Simulation summary

Cs2KNi2F7 (I4/mmm, #139) by DFT-r2SCAN -> total magnetic moment per atom 0.00 μB/atom
Hf2VS6 (R-3), at 3 GPa by DFT (LDA) -> total magnetic moment per atom 0.11 μB/atom
Sr2RuPbO6 (P4/mmm, #123) by DFT-PBEsol -> total magnetic moment per atom 0.24 μB/atom
corundum-type V2O3, +2.25% shear, axes [0001] and [11-20] by DFT-PBEsol -> total magnetic moment per atom 0.44 μB/atom